DFT-r2SCAN gives La5Pd (space group Cmmm) an elastic constant (C11) of 52.6 GPa, an elastic constant (C12) of 21.3 GPa, an elastic constant (C13) of 14.9 GPa, an elastic constant (C22) of 38.4 GPa, an elastic constant (C23) of 21.1 GPa and an elastic constant (C33) of 60.6 GPa.
r2SCAN+rVV10 gives Br2 F2 Ta1 (space group Immm) an elastic constant (C11) of 110 GPa, an elastic constant (C12) of 7.7 GPa, an elastic constant (C13) of 11.4 GPa, an elastic constant (C22) of 21.5 GPa, an elastic constant (C23) of 12.0 GPa and an elastic constant (C33) of 27.0 GPa.